First-principles data

Q: What does HSE06 on r2SCAN geometries give for an O atom (bonded to 2 In, 1 Ga and 1 Zn; to 2 In and 1 Zn without the defect; 2.43 Å from the defect) at interstitial H (charge -1; as H on metal; nearest metals Zn at 1.7 Å, In at 2.0 Å, Zn at 2.1 Å, Ga at 2.7 Å and Ga at 3.4 Å) in melt-quenched amorphous InGaZnO$_{4}$ (quench rate 270 K/ps) (remark: such values missed their lab check; a learned potential made the glass; usually not the lowest form at this charge)?
A: The quadrupole coupling C_Q of ¹⁷O is -1.04 MHz.